[r2SCAN+SOC] Zn7Mo (Fm-3m), r2SCAN-optimized geometry: specific Sharvin conductance, (001) plane = 0.474 ×10¹⁵ S/m², specific Sharvin conductance, (110) plane = 0.450 ×10¹⁵ S/m², specific Sharvin conductance, (111) plane = 0.442 ×10¹⁵ S/m²